{"formula": "Ta₅Pt", "sg": "C2/m, no. 12", "case": "(100) in-plane biaxial strain of -0.75%", "xc": "r2SCAN", "lattice constant a [Å]": 10.32, "lattice constant b [Å]": 3.347, "lattice constant c [Å]": 6.353, "density [g/cm³]": 17.55, "mean distance to the nearest neighbour [Å]": 2.814, "shortest distance from Ta to its first shell of neighbours [Å]": 2.813}
{"formula": "Ba₄SbICl₄", "sg": "Cm, no. 8", "case": "+1% [010] uniaxial strain", "xc": "r2SCAN", "lattice constant a [Å]": 19.09, "lattice constant b [Å]": 4.981, "lattice constant c [Å]": 8.236, "density [g/cm³]": 3.987, "mean distance to the nearest neighbour [Å]": 3.204, "shortest distance from Ba to its first shell of neighbours [Å]": 3.055}
{"formula": "Fe₃Pt₂Ni", "sg": "P4/mmm, no. 123", "xc": "r2SCAN", "lattice constant a [Å]": 2.685, "lattice constant c [Å]": 10.88, "density [g/cm³]": 13.05, "mean distance to the nearest neighbour [Å]": 2.598, "mean distance from Ni to its 12 nearest neighbours [Å]": 2.573}
{"formula": "SrCaNI", "sg": "P3̄m1, no. 164", "case": "(0001) in-plane biaxial strain of -1%", "xc": "r2SCAN", "lattice constant a [Å]": 3.867, "lattice constant c [Å]": 15.11, "density [g/cm³]": 4.560, "mean distance to the nearest neighbour [Å]": 2.747, "shortest distance from Sr to its first shell of neighbours [Å]": 2.606, "longest distance from Sr to its first shell of neighbours [Å]": 2.606}
{"formula": "Mo2C", "sg": "P-3m1", "xc": "r2SCAN", "lattice constant a [Å]": 3.053, "lattice constant c [Å]": 4.643, "density [g/cm³]": 9.033, "mean distance to the nearest neighbour [Å]": 2.111, "mean distance from Mo to its 3 nearest neighbours [Å]": 2.111, "experimental value": "a = 3.002, c = 4.729 Å (Mo2C type, pseudohexagonal), density 9.06 g/cm³ (Mo2C type, hexagonal, x-ray)"}
{"formula": "RbBr₂", "sg": "C2/m, no. 12", "xc": "HSE06", "lattice constant a [Å]": 9.080, "lattice constant b [Å]": 6.482, "lattice constant c [Å]": 8.743, "density [g/cm³]": 3.168, "mean distance to the nearest neighbour [Å]": 2.939, "mean distance from Rb to its 8 nearest neighbours [Å]": 3.613}
{"formula": "SrCaHgF₆", "sg": "Imm2, no. 44", "xc": "r2SCAN", "lattice constant a [Å]": 3.961, "lattice constant b [Å]": 5.605, "lattice constant c [Å]": 11.85, "density [g/cm³]": 5.586, "mean distance to the nearest neighbour [Å]": 2.386}
{"formula": "Ag₂ZnGeTe₄", "sg": "I4̄2m, no. 121", "xc": "r2SCAN", "lattice constant a [Å]": 6.149, "lattice constant c [Å]": 12.96, "density [g/cm³]": 5.858, "mean distance to the nearest neighbour [Å]": 2.674}
{"formula": "AgAl4", "sg": "I4/mmm", "xc": "r2SCAN", "lattice constant a [Å]": 2.857, "lattice constant c [Å]": 19.80, "density [g/cm³]": 4.432, "mean distance to the nearest neighbour [Å]": 2.822}
{"formula": "Al₃PSb₂", "sg": "Imm2, no. 44", "case": "(001) in-plane biaxial strain of +4.5%", "xc": "r2SCAN", "lattice constant a [Å]": 4.386, "lattice constant b [Å]": 13.17, "lattice constant c [Å]": 5.665, "density [g/cm³]": 3.607, "mean distance to the nearest neighbour [Å]": 2.515, "shortest distance from Sb to its first shell of neighbours [Å]": 2.679}
{"formula": "CuSnBi", "sg": "F4̄3m, no. 216", "xc": "PBEsol", "lattice constant a [Å]": 6.576, "density [g/cm³]": 9.139, "mean distance to the nearest neighbour [Å]": 2.847}
{"formula": "La₄PAsSb₂", "sg": "P2/m, no. 10", "case": "-1% [001] uniaxial strain", "xc": "r2SCAN", "lattice constant a [Å]": 7.777, "lattice constant b [Å]": 4.485, "lattice constant c [Å]": 7.731, "density [g/cm³]": 5.904, "mean distance to the nearest neighbour [Å]": 3.124, "shortest distance from As to its first shell of neighbours [Å]": 3.104}
{"formula": "GeBi₂S₄", "sg": "R3̄m, no. 166", "case": "under 1.5 GPa pressure", "xc": "r²SCAN+rVV10", "lattice constant a [Å]": 3.932, "lattice constant c [Å]": 36.80, "density [g/cm³]": 6.257, "mean distance to the nearest neighbour [Å]": 2.706, "mean distance from the S site to its first shell of neighbours [Å]": 2.790}
{"formula": "Ag2HgSiS4", "sg": "Pmn21", "xc": "r2SCAN", "lattice constant a [Å]": 7.665, "lattice constant b [Å]": 7.040, "lattice constant c [Å]": 6.636, "density [g/cm³]": 5.311, "mean distance to the nearest neighbour [Å]": 2.283}
{"formula": "CsY2TlSe4", "sg": "P-6m2", "case": "-1% uniaxial strain along [0001]", "xc": "r2SCAN", "lattice constant a [Å]": 4.213, "lattice constant c [Å]": 15.95, "density [g/cm³]": 5.626, "mean distance to the nearest neighbour [Å]": 3.026, "shortest distance from Tl to its first shell of neighbours [Å]": 3.322, "longest distance from Tl to its first shell of neighbours [Å]": 3.322}
{"formula": "RuO₄", "sg": "I4̄2m, no. 121", "case": "under 1.5 GPa pressure", "xc": "HSE06+D3", "lattice constant a [Å]": 4.340, "lattice constant c [Å]": 7.915, "density [g/cm³]": 3.678, "mean distance to the nearest neighbour [Å]": 1.669, "shortest distance from Ru to its first shell of neighbours [Å]": 1.669, "longest distance from Ru to its first shell of neighbours [Å]": 1.669, "experimental value": "RuO4 (orthorhombic) at ambient pressure: density 3.29 g/cm³ (294 K)"}
{"formula": "SbSO", "sg": "I4/mmm", "case": "-2% uniaxial strain along [110]", "xc": "r2SCAN", "lattice constant a [Å]": 3.791, "lattice constant c [Å]": 14.43, "density [g/cm³]": 5.439, "mean distance to the nearest neighbour [Å]": 2.195, "shortest distance from O to its first shell of neighbours [Å]": 2.266, "longest distance from O to its first shell of neighbours [Å]": 2.266}
{"formula": "In₄AlP₄Sb", "sg": "Imm2, no. 44", "xc": "r2SCAN", "lattice constant a [Å]": 4.202, "lattice constant b [Å]": 4.203, "lattice constant c [Å]": 29.72, "density [g/cm³]": 4.631, "mean distance to the nearest neighbour [Å]": 2.544}
{"formula": "MgBeSi2As4", "sg": "I-4", "xc": "r2SCAN", "lattice constant a [Å]": 5.577, "lattice constant c [Å]": 10.88, "density [g/cm³]": 3.819, "mean distance to the nearest neighbour [Å]": 2.355}
{"formula": "Ba₂Bi₃", "sg": "C2/m, no. 12", "xc": "PBEsol", "lattice constant a [Å]": 9.142, "lattice constant b [Å]": 10.09, "lattice constant c [Å]": 4.772, "density [g/cm³]": 7.973, "mean distance to the nearest neighbour [Å]": 3.392, "mean distance from Bi to its 3 nearest neighbours [Å]": 3.288}
{"formula": "In₃BN₂P₂", "sg": "P4̄m2, no. 115", "case": "(001) in-plane biaxial strain of -1.5%", "xc": "r2SCAN", "lattice constant a [Å]": 3.500, "lattice constant c [Å]": 10.78, "density [g/cm³]": 5.599, "mean distance to the nearest neighbour [Å]": 2.121, "shortest distance from B to its first shell of neighbours [Å]": 2.049, "longest distance from B to its first shell of neighbours [Å]": 2.049}
{"formula": "ZnFeP₂O₇", "sg": "P1, no. 1", "xc": "PBEsol", "lattice constant a [Å]": 4.559, "lattice constant b [Å]": 5.088, "density [g/cm³]": 3.967, "mean distance to the nearest neighbour [Å]": 1.606}
{"formula": "Sr₄SSe₃", "sg": "P4/mmm, no. 123", "xc": "HSE06", "lattice constant a [Å]": 4.396, "lattice constant c [Å]": 12.42, "density [g/cm³]": 4.285, "mean distance to the nearest neighbour [Å]": 3.074}
{"formula": "TaNiB", "sg": "Cmcm, no. 63", "xc": "r2SCAN", "lattice constant a [Å]": 3.267, "lattice constant b [Å]": 13.21, "lattice constant c [Å]": 3.052, "density [g/cm³]": 12.63, "mean distance to the nearest neighbour [Å]": 2.136}
{"formula": "Mg2Zn3SSe4", "sg": "R3m", "xc": "HSE06", "lattice constant a [Å]": 4.053, "lattice constant c [Å]": 50.01, "density [g/cm³]": 4.150, "mean distance to the nearest neighbour [Å]": 2.460, "shortest distance from Zn to its first shell of neighbours [Å]": 2.349, "longest distance from Zn to its first shell of neighbours [Å]": 2.482}
{"formula": "HfPd₂Cu", "sg": "I4/mmm, no. 139", "xc": "r2SCAN", "lattice constant a [Å]": 3.962, "lattice constant c [Å]": 7.776, "density [g/cm³]": 12.38, "mean distance to the nearest neighbour [Å]": 2.775}
{"formula": "Co2NiCu3Sn6", "sg": "R-3", "case": "at 8 GPa", "xc": "r2SCAN", "lattice constant a [Å]": 6.802, "lattice constant c [Å]": 14.87, "density [g/cm³]": 9.024, "mean distance to the nearest neighbour [Å]": 2.504, "shortest distance from Sn to its first shell of neighbours [Å]": 2.532, "longest distance from Sn to its first shell of neighbours [Å]": 2.640}
{"formula": "Cr2MoVN4", "sg": "P3m1", "xc": "r2SCAN", "lattice constant a [Å]": 2.760, "lattice constant c [Å]": 10.53, "density [g/cm³]": 7.340, "mean distance to the nearest neighbour [Å]": 2.055}
{"formula": "SnGe₈Pb₃", "sg": "Pmm2, no. 25", "case": "under 1 GPa pressure", "xc": "PBEsol", "lattice constant a [Å]": 4.176, "lattice constant b [Å]": 4.271, "lattice constant c [Å]": 18.49, "density [g/cm³]": 6.652, "mean distance to the nearest neighbour [Å]": 2.562, "shortest distance from Ge to its first shell of neighbours [Å]": 2.491}
{"formula": "rock-salt SrSe", "sg": "Fm-3m", "xc": "r2SCAN", "lattice constant a [Å]": 6.278, "density [g/cm³]": 4.473, "mean distance to the nearest neighbour [Å]": 3.139, "mean distance from Se to its 6 nearest neighbours [Å]": 3.139, "experimental value": "a = 6.23 Å (cF8), density 4.53 g/cm³ (rock-salt, calculated density)"}
{"formula": "HfZr2S5Se", "sg": "P3m1", "xc": "r²SCAN+D3(BJ)", "lattice constant a [Å]": 3.676, "lattice constant c [Å]": 17.74, "density [g/cm³]": 4.801, "mean distance to the nearest neighbour [Å]": 2.569}
{"formula": "RhPt₃", "sg": "Pm3̄m, no. 221", "xc": "r2SCAN", "lattice constant a [Å]": 3.906, "density [g/cm³]": 19.18, "mean distance to the nearest neighbour [Å]": 2.762, "shortest distance from Rh to another atom [Å]": 2.762}